compound & space group & system & functional & remark & result \\
\hline
CHCN adspecies on the Si termination of NiSi₂(111) & - & - & rev-vdW-DF2 & this method missed its lab check & formation energy (against CH4(g), NH3(g) and H2(g)) 3.60 eV \\
theta-aluminium oxide & - & Al-vacancy-assisted migration of Al-site Mg, path: the lowest for long-range travel along one line, charge -4 & DFT-r2SCAN & a rival form or path lies close; the pair may not be bound; not checked against measurements & migration barrier at a hydrostatic volume change of -1.5% 2.800 eV; migration barrier at a hydrostatic volume change of +1.5% 2.460 eV; migration barrier at -2% biaxial strain in the (001) plane 3.175 eV; migration barrier at +2% biaxial strain in the (001) plane 2.008 eV; migration barrier at -1% strain under uniaxial stress along [100] 2.637 eV; migration barrier at +1% strain under uniaxial stress along [100] 2.617 eV \\
a-In-Zn-O (cation ratio In:Zn = 1:5) & - & In atom (bonded to 5 O; 1.80 Å from the defect) at an O vacancy (charge +2; the missing O was bonded to 2 In and 2 Zn; nearest metals In at 1.8 Å, Zn at 2.2 Å, Zn at 2.5 Å, In at 2.9 Å and Zn at 3.2 Å) & DFT-r2SCAN & such values missed their lab check, which had only other elements; a learned potential made the glass & quadrupole coupling C_Q of ¹¹⁵In 213 MHz; field-gradient asymmetry η 0.80 \\
amorphous Si2N2O & - & one Ar atom, at one cell's lowest site, centred 3.21 Å from the nearest atom of the undisturbed glass, closest contact Ar to O 3.23 Å & r2SCAN+rVV10 & not checked against measurements; a learned potential made the glass & solution energy (from the free gas, negative if bound) -0.32 eV; zero-point correction to the solution energy 0.01 eV \\
clean (110) facet of W & - & inhibitor layer of trimethoxy(propyl)silane (bound by Si(nPr)(OMe)3 → SiC5H13O2* + CH2O* + ½ H2), 1.48 nm² of surface per supercell & rev-vdW-DF2//r2SCAN+rVV10 & r2SCAN+rVV10 missed its lab check on layers' densities and losses; its electronic state is in doubt & reaction energy per added molecule (from 1.3 to 2 per nm²) -1.02 eV; reaction energy per added molecule (from 2 to 2.7 per nm²) 1.18 eV \\
a-Si₃N₄ with 4.3 NH₂/nm² and 4.3 NH/nm² & - & reaction N-H* + Ru(EtCp)(NC4H4) → N-Ru(EtCp)* + pyrrole (Ru(EtCp)(NC4H4) = (ethylcyclopentadienyl)(pyrrolyl)ruthenium) at a full inhibitor layer of acetylacetone (enol) (bound by Hacac + NH2* → C5H7O2* + NH3; 3.4 per nm²), 1.16 nm² of surface per supercell & ωB97M-V//r2SCAN+rVV10 & not checked against measurements; from a constrained structure, not a true saddle; its edge-sharing tetrahedra may be unusually reactive; one patch of a glass that a learned potential made; the slab has a lower form & transition-state energy (relative to the separated reactants) 5.27 eV; activation barrier (from the adsorbed state) 6.10 eV; shift of the transition-state energy by the inhibitor (inhibited less uninhibited surface, each at its best site) 4.78 eV \\
CH₃N(C)CH₂* + O* → CH₃N(C)CH* + OH* on Ru(0001) & - & - & RPBE//rev-vdW-DF2 & - & activation barrier from the separately adsorbed reactants 1.59 eV \\
the aqueous cleavage of the Si-Si bond of SiH2(SiH3)-SiH3 (a cluster model of silicon) by HF & - & no further explicit waters, etchant at 1 mol/L, direct path with no adduct & PBE0-D3(BJ)/SMD//B3LYP-D4 & this method missed its lab check & Gibbs energy barrier at 25 °C (largest rise from the reactants or any minimum reached first) 188.5 kJ/mol; log10 of the Eyring rate per bond in s⁻¹ (25 °C, 1 mol/L of etchant) -20.2 \\
H-terminated Si(100)-(2×1) (one H per dimer atom) after addition of 1.7 HF per nm² & - & recoil ejection of F from the surface, one trajectory with 7.781 eV imparted along the outward normal to F lying 0.13 Å below the uppermost atom and held to the surface by 1 F-Si bond, 1.18 nm² surface cell at 0 K & r2SCAN molecular dynamics & - & rise of the F (at 6.26 fs) 0.54 Å; rise of the F (at 13.45 fs) 1.07 Å; rise of the F (at 20.51 fs) 1.50 Å; rise of the F (at 31.01 fs) 2.03 Å; rise of the F (at 43.01 fs) 2.51 Å; rise of the F (at 58.01 fs) 3.02 Å \\
monoclinic zirconium oxide & No. 14 & Os-on-Zr substitution, lowest-energy structure taken separately for each charge & DFT-r2SCAN & the supercell may bias an open shell's anisotropy; not checked against measurements & lowest principal value of the elastic dipole (positive if it expands the crystal) (charge -1, Fermi level at the valence band top) -5.9 eV; middle principal value of the elastic dipole (positive if it expands the crystal) (charge -1, Fermi level at the valence band top) 0.4 eV; highest principal value of the elastic dipole (positive if it expands the crystal) (charge -1, Fermi level at the valence band top) 4.0 eV \\
thermal ALD cycle Mo(CH₂CHCH₂)₄ / purge / NH₃ / purge for Mo on Mo(110) & - & doses: 10 Pa for 2 s then 100 Pa for 10 s, with 5 s purges & a mean-field microkinetic model on r2SCAN+rVV10//rev-vdW-DF2 (worse than guessing on published processes) & this model missed its lab check; the precursor already loosens a ligand as it lands; the model has no sink for the precursor's carbon, so any that stays limits growth; no growth of Mo, with solid C favoured; that may be false, as this functional puts deposition too far uphill; not yet steady & net Mo growth per cycle (100 °C) 0.00 atoms/nm² \\
the gas-phase ion-pair formation e⁻ + InMeF2 → InF2⁻ + CH3⁺ + e⁻ & - & - & r2SCAN-D4//ωB97X-D3(BJ) & not checked against measurements & thermochemical threshold energy at 0 K 9.56 eV \\
CO-covered Al-terminated Al₃Ta(110) & - & slab area 1.4 × 10⁻¹⁴ cm² per cell & rev-vdW-DF2 & - & work function (6.5 per nm²) 5.24 eV; mean Bader charge per adsorbate (6.5 per nm²) -0.75 e; work function (8.6 per nm²) 5.46 eV; work function (10.8 per nm²) 5.43 eV; mean Bader charge per adsorbate (10.8 per nm²) -0.74 e; work function (12.9 per nm²) 5.20 eV \\
GaN(0001) with 75% OH and 25% H₂O on the top-layer Ga sites & - & C atom (in C3H9Si; bonded to 3 H and Si; one of 3 alike) of the adsorbed product of the step O-H* + SiMe3(NMe2) → O-SiMe3* + HNMe2, surface coverage 0.95 nm⁻² & HSE06 ΔSCF on r2SCAN+rVV10 geometries & not checked against measurements; the slab has an unscreened polarization field; the surface is metastable, as it has a lower form; the product may have lower forms & core-level C 1s binding-energy shift (relative to C bonded to 3 H and Si in gaseous SiMe3(NMe2)) -0.91 eV \\
atomic Cl coadsorbed with a pre-existing CH₂CHCH₂ adlayer (6.3 nm⁻²) on Si-terminated CoSi₂(111) & - & slab area 1.12 × 10⁻¹⁴ cm² per cell & optB88-vdW//rev-vdW-DF2 & the same calculation in rev-vdW-DF2 missed its lab check on clean surfaces; the surface itself rearranges; the layer rearranges into a higher form than its reference, and a lower one may exist; the search may have missed a lower arrangement of the layer & adsorption energy (negative if bound) -3.34 eV; change in adsorption energy from the clean surface (positive if weaker) -0.18 eV \\
Ir & Fm-3m & V on Ir's site & r2SCAN + defect scattering theory & spin-orbit coupling would change it & residual resistivity in the dilute limit 2.28 μΩ cm per at.% \\
4H-carborundum & No. 186 & Ti-on-Si substitution, 2a site, CN = 4 (C), d_avg = 1.88 Å & r2SCAN with HSE06 band edges & this method missed its lab check & only stable charge 0.00 e \\
orthorhombic iridium monosilicide (IrSi) & No. 62 & randomly located oxygen interstitial defects (O_i), mean over directions with stationary atoms, 6.0 defects for every 100 sites of the host lattice & r2SCAN + Kubo-Greenwood on PBEsol geometries & not checked against measurements; the true value may be far higher, owing to localization; part may come from the host's own distortion & residual resistivity 305 μΩ cm; residual resistivity per defect concentration 51 μΩ cm per % of sites \\
bare Cu(111) & - & band of the bend of CH bonded to two C (mixed with the skeletal bend at C bonded to two C and N; the 8th highest in wavenumber of 8 such; one mode per cell) at the reacting site after the step aniline → NHPh* + H* (aniline dissociates at a bond to H), 0.9 nm² cell & r2SCAN+rVV10 & such values missed their lab check in r2SCAN+rVV10; the product may have lower forms & harmonic wavenumber 743 cm-1 \\
In-Ga-Zn oxide (amorphous, 2:3:1 metal atomic ratio) & - & O atom (bonded to 1 In and 2 Ga; to 2 In and 2 Ga without the defect; 2.32 Å from the defect) at an O vacancy holding one H (charge -1; as H on metal; the missing O was bonded to 2 In and 1 Ga; nearest metals Ga at 1.8 Å, In at 2.2 Å, In at 2.2 Å, Ga at 3.4 Å and In at 3.5 Å) & DFT-r2SCAN & such values missed their lab check; a learned potential made the glass; it may ionize in a larger cell; metals trap two of the electrons, and in HSE06 such forms are almost never as stable as charge +1; includes a lasting rearrangement of the glass & quadrupole coupling C_Q of ¹⁷O 3.43 MHz; field-gradient asymmetry η 0.80 \\
amorphous InGaZnO₄ (a-InGaZnO₄) & - & O atom (bonded to 2 In and 1 Ga; 3.87 Å from the defect) at interstitial H (charge -1; as H on metal; nearest metals Ga at 1.6 Å, Ga at 2.6 Å, In at 2.7 Å, Zn at 2.9 Å and Ga at 3.0 Å) & DFT-r2SCAN & not checked against measurements; a learned potential made the glass; usually not the lowest form at this charge; without the cell's charged background, about 0.2 eV higher per unit of positive charge; with the core hole its sign may differ & initial-state O 1s binding-energy shift (relative to its element's mean in the defect-free film) -0.78 eV; initial-state O 1s binding-energy shift (relative to the same atom without the defect) -0.16 eV \\
Mo/Si-terminated tetragonal MoSi₂(110) with one Mo atom at 0.1 Å depth replaced by As & - & As moves off-site on relaxation & BEEF-vdW on rescaled rev-vdW-DF2 geometries & the same calculation in rev-vdW-DF2 missed its lab check on pure metals; metastable, as the impurity lies lower away from the site & substitution energy (As taken from gaseous AsH3 minus 3/2 H2, Mo returned to solid Mo) 0.43 eV; segregation energy (from the like site 4.6 Å deep, negative if this site is favored) -4.10 eV \\
cubic Ir₃Ta & No. 221 & antiphase boundary with (111) as its boundary plane, R = 1/2[11̄0] & PBEsol on r2SCAN geometries & the same calculation in r2SCAN missed its lab check & fault energy 784 mJ/m² \\
CHC adsorbed on Al/Ir-terminated IrAl(110) & - & - & rev-vdW-DF2 & - & shortest bond from adsorbate C to surface Ir 1.90 Å; shortest bond from adsorbate C to surface Al 2.21 Å; C-C bond length within the adsorbate 1.35 Å; C-H bond length within the adsorbate 1.10 Å \\